1. MgPt5Pd2 (space group I4/mmm), (100) surface, 9.7 Å film: BEEF-vdW density of states within about 0.2 eV of the Fermi level 1.231 states/eV per atom
2. FeCo2Si (space group Fm-3m, no. 225), substitutional Rh on the Co site, 1 of 16 replaced: OFR2 density of states within about 0.4 eV of the Fermi level 0.877 states/eV per atom, spin polarisation near the Fermi level -63.18 %, net spin moment of the cell 44.41 μB, largest spin moment on one atom 2.865 μB